DFT results

formula	space group	case	method	remark	result	experiment
zircon-type LaO4V	-	vanadium-site Cr	r²SCAN with HSE06 band edges	Its formation energy is below zero at every Fermi level, so either the crystal takes up this defect in bulk, or a competing phase that would limit it isn't listed	charge-state transition level (1+/0) referenced to the VBM 2.87 eV; charge-state transition level (1+/0) under the CBM 1.72 eV; charge-state transition level (0/1-) referenced to the VBM 3.41 eV; charge-state transition level (0/1-) under the CBM 1.17 eV	-
HgMgS4Zn2	I-42m, #121	Mg-site Fe, at the allowed chemical potentials that minimize its formation energy	r²SCAN with HSE06 band edges	-	ΔH_f (E_F = E_VBM + E_g/2) 0.16 eV	-
diamond-cubic C	-	Cl_i migration, q=+1	RPA+ on r²SCAN's orbitals	not checked against measurements	ΔE_m for three-dimensional migration 0.87 eV	-
AlP3Si	Pnma, #62	missing Si atom	HSE06	-	charge-state transition level (2+/1+) referenced to the VBM 0.56 eV; charge-state transition level (2+/1+) under the CBM 0.31 eV	-
GeHfTe4	Cmc2_1, #36	interchange of one Ge atom and one Hf atom, charge: 0	r²SCAN+rVV10	-	antisite pair formation energy (nearby sites) 0.76 eV	-
AgScP2Se6	P-31c	Sb on Se's site	HSE06	-	charge-state transition level (0/1-) referenced to the VBM 1.11 eV; charge-state transition level (0/1-) under the CBM 1.28 eV	-
CaO6Sr2Te (010)	P2_1/c, #14	O-terminated, with O and SrO beneath	r2SCAN	-	E_surf 1.44 J/m2	-
BiRhSe	P2_13, #198	missing Se atom, at the allowed chemical potentials that minimize its formation energy	r²SCAN with HSE06 band edges	further charges may be stable	ΔH_f (E_F = E_VBM + E_g/2) 1.96 eV	-
Hg3S4Zn	P-43m, #215	native S interstitial	r²SCAN+rVV10 with HSE06 band edges	further charges may be stable	number of unpaired spins in charge state +4 0.00; number of unpaired spins in charge state +2 0.00; number of unpaired spins in charge state +1 1; number of unpaired spins in charge state 0 0.00	-
HfO4Zr	Pc, #7	Hf-site Y adjacent to O-site F, ordered alloy structure	HSE06	-	charge-state transition level (1+/0) referenced to the VBM 0.42 eV; charge-state transition level (1+/0) under the CBM 5.16 eV; charge-state transition level (0/2-) referenced to the VBM 5.35 eV; charge-state transition level (0/2-) under the CBM 0.23 eV	-
MgCo6P4	P-6m2	neutral Mg vacancy, Mg-rich	r2SCAN	-	ΔE_f without atomic relaxation 1.42 eV; net moment change -1.3 μ_B	-
O12SeY6	R-3, #148	missing Y atom	r²SCAN with HSE06 band edges	-	number of unpaired spins in charge state -3 0.00	-
Hf7ZrO16	P-1	interstitial O	r²SCAN with HSE06 band edges	-	number of unpaired spins in charge state +2 0.00; number of unpaired spins in charge state +1 1; number of unpaired spins in charge state 0 0.00; number of unpaired spins in charge state -2 0.00	-
LuV0.5Rh0.5O3	Pnma, #62	randomly mixed alloy	r²SCAN+U	-	average V–O bond length 2.01 angstrom; average Rh–O bond length 2.05 angstrom	-
As2O5	P2_12_12_1, #19	O-site N, Wyckoff position 4a at (0.21, 0.22, 0.25), chemical potentials set by the host's decomposition phases	r²SCAN with HSE06 band edges	-	ΔH_f (E_F = E_VBM + E_g/2) 4.21 eV	-
Li2Mg2O12S3	Pbcn, #60	missing Li atom	HSE06	further charges may be stable	charge-state transition level (0/1-) referenced to the VBM 0.74 eV; charge-state transition level (0/1-) under the CBM 7.03 eV	-
NaCl-type BaTe (110)	-	BaTe-terminated, with BaTe beneath, from the bulk band edges	r²SCAN+rVV10	-	electron affinity (EA) 2.70 eV	BaTe (cubic, Fm-3m): electron affinity 1.43 eV (298 K)
α-AlH4Na (112)	-	H-terminated, with H beneath	r2SCAN	-	calculated band gap at the surface 5.21 eV	-
farringtonite (Mg3O8P2)	-	(010)-oriented surface, terminated by half a layer of Mg, with O beneath, from the bulk band edges	HSE06	-	ionization potential 7.68 eV	-
Br2Cl2MnTl2	C2/m, #12	-	r²SCAN+U+rVV10	-	net spin moment 0.00 μ_B/atom	-
BaSi7P10	P1	O on P's site, site 1a at 0.54 0.17 0.91, in the growth that favours it most	r²SCAN with HSE06 band edges	-	ΔH_f (E_F = E_VBM + E_g/2) 0.54 eV	-
F2In (111)	C2/c, #15	F-terminated, with F beneath, from the bulk band edges	r2SCAN	-	ionization potential 5.32 eV	-
CuHfSi2	P4/nmm, #129	neutral missing Si atom, Si-rich chemical potential, lattice site 2c, frac. coords. [0.25, 0.25, 0.83]	r2SCAN	-	ΔE_f without atomic relaxation 2.15 eV; net moment change 0.0 μ_B	-
CaLaTi2O6	Pmn21	-	r2SCAN	-	E_f -3.51 eV per atom	-
α-N5P3 (100)	C2/c, #15	PN2-terminated, with PN, PN2 and N beneath, from the bulk band edges	HSE06	-	ionization potential 7.36 eV	-
rock-salt CsF (100)	-	CsF-terminated, with CsF beneath	r2SCAN	-	outward relaxation of surface F atoms relative to the slab center -0.08 angstrom; outward relaxation of surface Cs atoms relative to the slab center 0.00 angstrom	-
AsBe2P3Si2	C2, #5	Be-site Li	r²SCAN with HSE06 band edges	-	charge-state transition level (0/1-) referenced to the VBM 0.06 eV; charge-state transition level (0/1-) under the CBM 1.62 eV	-
GaTeCl	Pnnm	Mg on Ga's site	r²SCAN+rVV10 with HSE06 band edges	further charges may be stable	ZPL energy for electron capture by the 0 charge state 2.09 eV; d_FC (electron capture, initial charge state 0) 1.25 eV; avg. phonon energy (e⁻ capture at q = 0) 15 meV; lower-bound estimate of the Huang–Rhys parameter S for electron trapping in charge state 0 83.6; classical barrier for nonradiative electron capture in the 0 charge state 0.14 eV; emission peak energy for radiative electron capture in charge state 0 0.85 eV	-
BCo6Ti2	Fm-3m, #225	-	r2SCAN	-	E_f -0.27 eV per atom	-
AsC2Sc4 (130)	Cmcm, #63	As-terminated, with Sc beneath	r2SCAN	-	outward relaxation of surface As atoms relative to the slab center 0.13 angstrom	-
InLa3O6 (010)	Cmc2_1, #36	terminated by 2 O, with O and 3 La beneath	r2SCAN	-	E_surf 1.38 J/m2	-
C2PdRb2 (11-20)	P-3m1, #164	C2PdRb2-terminated, with C2PdRb2 beneath	r2SCAN	-	outward relaxation of surface Rb atoms relative to the slab center 0.03 angstrom; outward relaxation of surface Pd atoms relative to the slab center -0.23 angstrom; outward relaxation of surface C atoms relative to the slab center -0.24 angstrom	-